First-principles data

gaseous Fe2(iPr-amd)4, from the crystal with space group C2/c, 2 formula units per primitive cell by r²SCAN on an unrelaxed geometry taken from a crystal -> energy of the broken-symmetry S = 0 state relative to the S = 4 state 4.0 kJ/mol, energy of the S = 3 state relative to the S = 4 state 115 kJ/mol, energy of the broken-symmetry S = 1 state relative to the S = 4 state 117.0 kJ/mol, energy of the S = 2 state relative to the S = 4 state 227 kJ/mol, energy of the S = 5 state relative to the S = 4 state 254 kJ/mol, energy of the S = 0 state relative to the S = 4 state 451 kJ/mol